DFT results

1. GeBi4Te7 [P-3m1], substitutional Ni on the Bi site (NiBi) (site 2 of 2), 1/12 substitution: r2SCAN+rVV10 lattice constant a 4.316 Å, c-axis length 24.21 Å, mean dopant-site bond length (CN = 6) 2.763 Å, lattice volume change on a per-atom basis -2.861 %
2. CaPt6B2 [P6/mmm], (10-11) surface, 10.8 Å film: PBEsol specific surface energy 1.85 J/m^2
3. MgPd5Ag4 [P4/mmm], (101) surface plane, 9.3-Å-thick slab: PBEsol specific surface energy 1.60 J/m^2
4. Sc2RuNi [P4/mmm], (110) surface plane, 6.7-Å-thick slab: BEEF-vdW (remark: doubtful: it includes the strain energy of another functional's geometry) specific surface energy 1.82 J/m^2
5. TaCrB2 [Pm]: r2SCAN lattice constant a 3.133 Å, lattice constant b 3.033 Å, c-axis length 4.426 Å, ρ_calc 10.75 g/cm^3, mean nearest-neighbour distance 2.045 Å, average distance from Ta to its 7 nearest neighbors 2.340 Å
6. YNi2Al2 [I4/mmm]: HSE06 (remark: doubtful: it includes the strain energy of another functional's geometry) enthalpy of formation -0.61 eV/atom
7. La3BiO7 [Cmcm], substitutional Ba on the La site (BaLa) (7-fold site), 1/12 substitution: r2SCAN+D3(BJ) (remark: doubtful: it includes the strain energy of another functional's geometry) substitutional energy 4.58 eV
8. LaPdSn2 [Cmcm], (001) surface plane, 6.9-Å-thick slab: optB88-vdW (remark: doubtful: it includes the strain energy of another functional's geometry) specific surface energy 0.83 J/m^2
9. V3FeGaSe8 [R3m], neutral vanadium vacancy (Vac_V), periodic cell with 26 atoms: PBEsol (remark: doubtful) electronic DOS in a window of about ±0.4 eV centered on the Fermi energy 0.418 states/eV per atom, spin polarization P close to the Fermi level -19.36 %, net spin magnetisation per cell 3.103 μB, largest atomic spin magnetic moment 0.946 μB
10. CaHgO2 [P6_3/mmc], (11-20) surface plane, 5.3-Å-thick slab: r2SCAN electron affinity χ 2.12 eV
11. Mg3Sc4Rh [P4/mmm], (110) surface plane, 4.6-Å-thick slab: r2SCAN+D3(BJ)-ATM (remark: doubtful) net spin moment 0.00 Bohr magnetons per atom
12. TiPtS3Se [Cm], neutral Pt vacancy (VPt), periodic cell with 36 atoms: rVV10 calculated widest band gap in the vicinity of the Fermi level 0.404 eV, calculated occupied-unoccupied gap 0.404 eV
13. Pb3SnSe3Te [P4mm], (110) surface plane, 9.4-Å-thick slab: PBEsol specific surface energy 0.29 J/m^2
14. CrCo5 [C2/m]: r2SCAN (remark: doubtful; without LO-TO splitting) ω_max(Γ) 294 cm⁻¹
15. Y3Sc4InN8 [Cm], neutral Sc vacancy (VSc) (site 1 of 4), vs. pure elements, 32 atoms/cell: PET-OMat-S (machine-learned potential) E_form 8.77 eV
16. Rb2CdF2Cl2 [I4/mmm]: PET-MAD-S 1.6 (machine-learned potential) second-order elastic constant C44 9.77 GPa, Poisson's ratio (Voigt–Reuss–Hill average) 0.274, polycrystalline longitudinal elastic wave velocity vl 3.582 km/s, transverse sound velocity vt of the polycrystalline aggregate 2.000 km/s, θD from elastic constants 230.7 K
17. Mg2GaBiO6 [R3], neutral Bi vacancy (VBi), periodic cell with 40 atoms: r2SCAN net spin magnetisation per cell 5.002 μB, largest atomic spin magnetic moment 0.658 μB
18. Ba2PtPdGa6 [R-3m]: HISS electronic DOS in a window of about ±0.4 eV centered on the Fermi energy 0.189 states/eV per atom
19. Ni7In3 [C2/m], (100) surface, 13.0 Å film: BLYP electron work function 3.86 eV
20. LaPo [Fm-3m]: r2SCAN electronic DOS in a window of about ±0.4 eV centered on the Fermi energy 0.761 states/eV per atom
21. GaAl3N3As [P3m1], (11-20) surface plane, 8.2-Å-thick slab: r2SCAN electron affinity χ 3.72 eV
22. TaRh3 [P6_3/mmc], (0001) surface plane, 19.9-Å-thick slab: r2SCAN electron work function 4.95 eV
23. Pd5Ge [C2/m], (110) surface plane, 13.3-Å-thick slab: r2SCAN electronic DOS in a window of about ±0.2 eV centered on the Fermi energy 0.569 states/eV per atom
24. Cu2Al3 [P-3m1], Cd substituting for Cu, 1 in 12: LAK (remark: doubtful: it includes the strain energy of another functional's geometry) substitutional energy 2.31 eV
25. LaBrI2 [Cmcm]: rVV10 V/N 37.4 Å3/atom
26. Zr2O [P4_2/mnm], (001) surface plane, 8.1-Å-thick slab: HSE06 electronic DOS in a window of about ±0.2 eV centered on the Fermi energy 0.682 states/eV per atom
27. Nb13Au3 [Amm2], neutral Au vacancy (next to 3 Au and 11 Nb), 32-atom cell, Nb-rich: MACE-MPA-0 (machine-learned potential) E_form 2.10 eV
28. SC16 gallium arsenide, substitutional Ca on the Ga site (CaGa), 1/16 substitution: PBEsol substitutional energy -0.67 eV
29. Sc4Ru3In [P4/mmm], substitutional Zr on the Sc site (ZrSc), 1/16 substitution: PBEsol substitutional energy -0.08 eV
30. Zr4FeGa [P4/mcc]: r2SCAN electronic DOS in a window of about ±0.4 eV centered on the Fermi energy 1.079 states/eV per atom
31. Bi3SbS6 [Cmc2_1]: PBEsol calculated Eg 0.96 eV
32. diamond-cubic germanium, Cr substitutional (CrGe), 1/54 substitution: r2SCAN lattice constant a 5.677 Å, mean dopant-site bond length (CN = 4) 2.453 Å, lattice volume change on a per-atom basis 0.143 %